1. In1 N6 Sc2 Y3 (#99), Va_{Y} (q = 0) (site 2 of 3), 48-atom simulation cell: r2SCAN (remark: doubtful: the moment doesn't fit the electron count, so bands are partly filled on this k-mesh) net spin moment of the cell 2.482 μB, largest spin moment on one atom 0.403 μB
2. Cd5STe4 (I-4m2): DD-r2SCANH computed widest gap near the Fermi level 1.742 eV, computed gap between filled and empty levels 1.742 eV
3. Cu2 S1 Te1 (#4): r2SCAN volume 20.7 Å³ per atom
4. In1 Mg2 Pt1 Sr1 (#107), In_{Pt} (q = 0), 25-atom simulation cell: PBEsol density of states within about 0.4 eV of the Fermi level 0.523 states/eV per atom
5. Heusler NbCo2Al (Fm-3m), neutral Al-on-Nb antisite, 32-atom cell, from the pure elements: rVV10 (remark: doubtful: it includes the strain energy of another functional's geometry) defect formation energy -0.66 eV
6. Ag1 Ru1 Sc1 Y1 (#99), B_{i} (q = 0), 32-site supercell, all Δμ = 0 relative to the elemental phases: HSE06 (remark: doubtful: it includes the strain energy of another functional's geometry) defect formation energy 0.84 eV
7. Bi4 U3 (#220), Pb_{Bi}, Pb doping level: 6.25%: PBEsol lattice constant a 9.216 Å, mean distance from the doped site to its 9 nearest neighbours 3.287 Å, change in volume per atom 0.001 %
8. C2 Si1 Ti1 (#160): PBEsol shear modulus (Hill average) 58.84 GPa, Young's modulus (Hill average) 160.1 GPa, elastic constant C11 345.4 GPa, elastic constant C12 116.9 GPa, elastic constant C13 102.8 GPa
9. Hf3 La4 (#139): PET-OMAD-S (machine-learned potential) volume 28.0 Å³ per atom
10. Mo1 O6 Ta2(001) (#136), 12.8 Å thick film: PET-MAD-S 1.6 (machine-learned potential) surface energy 2.37 J/m²
11. Cd2 S3 Zn1 (#186), Hg_{Zn}, sublattice concentration 1/6: r2SCAN50 computed widest gap near the Fermi level 4.791 eV, computed gap between filled and empty levels 4.791 eV
12. B4 Fe3 Mn1 (#25), Mn_{Fe} (q = 0) (site 2 of 3), 32-atom simulation cell: r2SCAN mean outward shift of the defect site's first shell of neighbours 0.001 Å, largest shift of a host atom 0.005 Å
13. glaserite-type K3ScV2O8: r2SCAN computed widest gap near the Fermi level 3.525 eV, computed gap between filled and empty levels 3.525 eV
14. Sc1 Sn1 Te1(101) (#129), 11.1 Å thick film: LDA surface energy 0.87 J/m²
15. B2 Nb1 Ni1 (#62): LDA (remark: doubtful: the average over energy may be far from the value at the Fermi level itself, and can even change the other way) density of states within about 0.4 eV of the Fermi level 0.392 states/eV per atom
16. Mg1 Se2 Zn1(010) (#26), 14.2 Å thick film: HSE06 mean distance to the nearest neighbour 2.484 Å, distance between the film's outermost nuclei 12.26 Å, shortest distance between two atoms 2.459 Å
17. Lu2 O7 Zr2 (#12): PBEsol hole mass (harmonic mean over directions) 1.866 m_e
18. Hg1 I1 Sb1 Te1 (#8), In_{Hg}, sublattice concentration 1/6: HSE06 computed widest gap near the Fermi level 0.477 eV, computed gap between filled and empty levels 0.000 eV
19. Br4 Cs2 Mg1(100) (#139), 5.4 Å thick film: r2SCAN electron affinity 1.35 eV
20. C5 Hf4 V1, (001) film, film thickness ~11 Å, {100}-oriented with respect to the parent cubic axes, B in place of the outermost C: rev-vdW-DF2 (remark: doubtful) density of states within about 0.2 eV of the Fermi level 0.381 states/eV per atom
21. Zr3MoRh2 (P4/mmm), Nb substituting for Zr (14-fold site), 1 in 12: r2SCAN lattice constant a 3.312 Å, lattice constant c 9.736 Å, mean distance from the doped site to its 14 nearest neighbours 3.031 Å, change in volume per atom -0.859 %
22. K3 Se1 Ta1 Te3 (#160), Bi_{Te}, sublattice concentration 1/12: HISS computed widest gap near the Fermi level 0.924 eV, computed gap between filled and empty levels 0.807 eV, net spin moment of the cell 1 μB, largest spin moment on one atom 0.311 μB
23. Ag3 C6 K2 N6 Na1 (#162), Va_{Ag} (q = 0), 36-site supercell, all Δμ = 0 relative to the elemental phases: PBEsol defect formation energy 1.98 eV
24. A15 Nb3Si (#223): PBEsol density of states within about 0.4 eV of the Fermi level 1.071 states/eV per atom
25. Be1 Cs1 F3 (#19): r2SCAN (remark: doubtful: it includes the strain energy of another functional's geometry) energy of formation -3.35 eV per atom
26. SrIrCoB2 (I-4m2): PBEsol volume 14.7 Å³ per atom
27. Au1 In1 Zr1(11-20) (#186), 11.4 Å thick film: LDA density of states within about 0.2 eV of the Fermi level 0.884 states/eV per atom
28. Ni4GeSi (Pmn21), (100) surface, 7.5 Å film: PBEsol mean distance to the nearest neighbour 2.338 Å, distance between the film's outermost nuclei 6.193 Å, shortest distance between two atoms 2.274 Å
29. Ag1 O6 V2(100) (#2), 3.5 Å thick film: PBEsol (remark: doubtful) net moment 0.06 μB per atom
30. tantalum tetrachloride (#12), Va_{Cl} (q = 0) (site 2 of 3), chlorine-rich, 40 atoms/cell: PET-OMat-S+D3(BJ) (machine-learned potential) defect formation energy 3.25 eV
31. Mo2 V5(100) (#12), 13.4 Å thick film: r2SCAN work function 3.85 eV
32. Ir6 Nb1 Ti5 (#71): PBEsol (remark: without LO-TO splitting) top optical phonon 324 cm⁻¹